crystal; case; functional; remark; minimum bond distance r_min(Si–O) [angstrom]; Si-O bond length (max) [angstrom]
trimethylsilylated α-cristobalite SiO2(101) (2.4 OSiMe3/nm², 2.4 OH/nm²); "surface Si atom (bonded to 4 O; 4.3 Å below the surface's top heavy atom; one of 4 alike)"; r²SCAN+rVV10; one of several forms of this termination; 1.61; 1.62